LAK on r2SCAN geometries gives an O atom (bonded to 3 In; 2.91 Å from the defect) at interstitial H (charge -1; as H on metal; nearest metals In at 1.8 Å, Ga at 1.9 Å, Ga at 2.5 Å, Ga at 2.8 Å and In at 3.8 Å) in InGaZnO4 quenched into the amorphous state at 3 K ps⁻¹ (remark: such values missed their lab check; a learned potential made the glass; usually not the lowest form at this charge; includes a lasting rearrangement of the glass; the sign means little, as η is near 1) a quadrupole coupling C_Q of ¹⁷O of 3.88 MHz.